Simulation summary

Formula; Space group; Theory; Result
tetragonal Al8 Eu1 Fe4; I4/mmm; r2SCAN meta-GGA; "absorption of a small sphere in water (400 to 700 nm) 14 μm²/μm³; absorption of a small sphere in water (700 to 1350 nm) 5.7 μm²/μm³"
tetragonal Co1 La2 N1 Pd1; P4/mmm; r2SCAN meta-GGA; "shear modulus 39.6 GPa; Young's modulus 105 GPa; Poisson ratio 0.33; density 7.66 g/cm³; hydrostatic bulk modulus 101 GPa; universal anisotropy index 1.6"
ZrTiRu; P4/nmm; r2SCAN meta-GGA; "mean Bader basin volume (Zr) 16.6 Å³; mean Bader basin volume (Ti) 12.0 Å³; mean Bader basin volume (Ru) 22.4 Å³"
orthorhombic In6 Nb1 Ti5; Immm; r2SCAN meta-GGA; "electrons per atom (filled shells, In 5p) 2.4; band centre from the Fermi level (filled shells, In 5p) -3.24 eV"
triclinic F4 Sn1 Zn1; P1̄; r2SCAN shifted to the HSE06 gap; "refractive index at 589 nm (at 46° from c) 1.77; refractive index at 589 nm (at 27° from a) 1.79; refractive index at 589 nm (at 8° from b) 1.86"
UO3; I41/amd; r2SCAN shifted to the HSE06 gap; "onset of direct absorption at 1 per μm 4.06 eV; calculated onset above band gap 0.28 eV; onset of direct absorption at 10 per μm 4.28 eV; direct absorption at 589 nm 0.00 per μm; efficiency of an ideal solar cell 0.5 μm thick by direct absorption 0.0 %"
RbZnSbCl6; P312; r2SCAN+rVV10; energy of formation -1.45 eV per atom
orthorhombic As2 Se5; Fdd2; r2SCAN+rVV10; "hole mass (along c) 2.0 m_e; hole mass (along b) 3.2 m_e; hole mass (along a) 5.7 m_e"
orthorhombic Cu1 Eu1 Sn2; Cmcm; r2SCAN meta-GGA; "states at the Fermi level per eV per atom of its element (Eu 5d) 0.38; states at the Fermi level per eV per atom of its element (Eu 4f) 0.61; states at the Fermi level per eV per atom of its element (Cu 3d) 0.10; states at the Fermi level per eV per atom of its element (Sn 5s) 0.045; states at the Fermi level per eV per atom of its element (Sn 5p) 0.29"
hexagonal Co1 Sb2 Y6; P6̄2m; r2SCAN+rVV10; net moment 0.39 μB per atom
triclinic Ag2 In3 Mg4; P1̄; r2SCAN meta-GGA; "colour CIELAB (L*) 92; colour CIELAB (a*) -1; colour CIELAB (b*) -1; colour CIELAB (C*) 2"
CoNbO4; C2/m; HSE06 hybrid DFT; calculated band gap 3.37 eV
orthorhombic Ge1 Pd2 Sr1; Pmmn; r2SCAN meta-GGA; "states at the Fermi level per eV per atom of its element (Sr 4d) 0.24; states at the Fermi level per eV per atom of its element (Pd 4d) 0.25; states at the Fermi level per eV per atom of its element (Ge 4s) 0.045; states at the Fermi level per eV per atom of its element (Ge 4p) 0.59"
K2NaPO4; I-4; r2SCAN with spin–orbit coupling; r2SCAN gap with the coupling 4.86 eV
monoclinic Ga4 Mg3 Zn2; C2/m; r2SCAN meta-GGA; "width of hyperbolic range 0.00 eV; mean interband ε2 from 800 to 2500 nm 39"
tetragonal Ru4 Sc1 Sn3; I4/mmm; r2SCAN meta-GGA; volume 16.2 Å³ per atom
triclinic Ba2 H1 O6 Pu1; P1; r2SCAN+U; "field gradient Vzz (H) 4.06 ×10²¹ V/m²; field gradient's asymmetry (H) 0.00; quadrupole coupling size (H) 0.281 MHz; highest NQR line (H) 0.211 MHz"
hexagonal As1 Pd6 Sb2; P6̄2m; r2SCAN meta-GGA; "interband ε2 (3 eV) 9.6; interband ε2 (5 eV) 6.6"
monoclinic Ge2 Mg1 Mn1 O6; P2₁/c; r2SCAN+U; "nearest neighbours (Ge–O) 1.71 Å; nearest neighbours (Mg–O) 1.99 Å; nearest neighbours (Mn–O) 2.09 Å"
Ni7(TeO3)6Cl2; R-3; r2SCAN+U; largest spin moment within a sphere 1.70 μB
rhombohedral Ba2 I1 O6 Rb1; R3̄; r2SCAN meta-GGA; "nearest neighbours (I–O) 1.89 Å; nearest neighbours (Rb–O) 2.68 Å; nearest neighbours (Ba–O) 2.69 Å"
orthorhombic Ge2 Sc1 Zr1; Amm2; r2SCAN meta-GGA; "colour CIELAB (L*) 74; colour CIELAB (a*) 1; colour CIELAB (b*) 4; colour CIELAB (C*) 4"
V3CrMn2; P4/mmm; r2SCAN meta-GGA; volume 12.8 Å³ per atom
orthorhombic Mo1 Ta1; Cmmm; r2SCAN meta-GGA; "reflectance (450 nm) 60 %; reflectance (550 nm) 59 %; reflectance (633 nm) 59 %; reflectance (650 nm) 60 %"
orthorhombic Cd1 Pt3; Cmmm; r2SCAN meta-GGA; "states at the Fermi level per eV per atom of its element (Pt 5d) 0.95; states at the Fermi level per eV per atom of its element (Cd 4d) 0.008"
monoclinic Ba1 Ca2 Cl8 Pb1; P2/m; r2SCAN+rVV10; "hole mass (at 11° from [10−1]) 0.78 m_e; hole mass (at 11° from [101]) 3.1 m_e; hole mass (along b) 3.3 m_e"
tetragonal Al4 Fe3; I4/mmm; r2SCAN meta-GGA; "permittivity at 633 nm (ε1) 10; permittivity at 633 nm (ε2) 20"
rhombohedral Bi3 Cu2 O14 Sb3; R3̄m; r2SCAN meta-GGA; "nearest neighbours (Cu–O) 1.89 Å; nearest neighbours (Sb–O) 1.95 Å; nearest neighbours (Bi–O) 2.38 Å"
rhombohedral As1 Au3 S3; R3c; r2SCAN with spin–orbit coupling; "valence spin splitting 8 meV; valence spin splitting coefficient α 0.17 eV Å; conduction spin splitting 0.00 meV"
triclinic Ag4 P3 Se4; P1̄; r2SCAN shifted to the HSE06 gap; "refractive index at 589 nm (at 33° from a) 3.17; refractive index at 589 nm (at 16° from b) 3.22; refractive index at 589 nm (at 46° from c) 3.48"
NaBaFeH6; F-43m; r2SCAN shifted to the HSE06 gap; "onset of direct absorption at 10 per μm 5.57 eV; direct absorption at 589 nm 0.00 per μm; efficiency of an ideal solar cell 0.5 μm thick by direct absorption 1.5 %"
orthorhombic Ir6 Sc5 Zr1; Immm; r2SCAN meta-GGA; "unscreened plasma energy of free electrons 5.09 eV; least unscreened plasma energy over polarisations 3.17 eV; lowest plasmon 12.80 eV; plasmonic quality −ε1/ε2 at 633 nm 0.46; sunlight absorbed by an opaque piece 41 %; daylight through a 10 nm film 40 %"